Task: estimate the ωB97X-D3(BJ) result for gaseous GaMe(OMe) (name: methoxo(methyl)gallium).
Answer: distance from the gallium centre to a ligand carbon atom 1.995 Å, Ga–O distance 1.799 Å and angle C-Ga-O 113 degrees

Task: estimate the ωB97X-D3(BJ) result for gaseous GaMe(O2CH)⁻ (singlet, anion of: (formato)(methyl)gallium).
Answer: distance from the gallium centre to a ligand carbon atom 2.076 Å, distance from the gallium centre to a ligand oxygen atom 2.363 Å, angle C-Ga-O 90 degrees and O-Ga-O bond angle 56 degrees

Q: What does ωB97X-D3(BJ) give for the transition state of the gas-phase protolysis Ga(CH3)3 + HI → Ga(CH3)2I + CH4 (singlet path)?
A: The interatomic distance R(Ga-C) of the cleaving bond is 2.08 Å, the Mayer bond order of the scissile gallium–carbon bond is 0.76, the interatomic distance R(H-I) of the cleaving bond is 1.77 Å, the Mayer bond order of the scissile hydrogen–iodine bond is 0.64, the incipient Ga–I bond distance is 2.91 Å and the Ga–I Mayer bond order (forming bond) is 0.32.

Task: estimate the ωB97X-D3(BJ) result for gaseous Ga(CH2SiMe3)Cl2⁺ (doublet, cation of: dichloro(trimethylsilylmethyl)gallium).
Answer: distance from the gallium centre to a ligand carbon atom 2.156 Å, distance from the gallium centre to a ligand chlorine atom 2.088 Å, narrowest C–Ga–Cl angle 107 degrees, largest ∠C–Ga–Cl 108 degrees and Cl-Ga-Cl bond angle 134 degrees